Calculated properties

crystal	case	theory	remark	¹⁷O quadrupolar coupling constant C_Q [MHz]
melt-quenched amorphous InGaZnO₄ (quench rate 270 K/ps)	O atom (bonded to 3 In and 1 Zn at 2.04 to 2.23 Å), defect-free, melt-quenched sample 6	r2SCAN with semicore states	such values missed their lab check; a learned potential made the glass	-3.57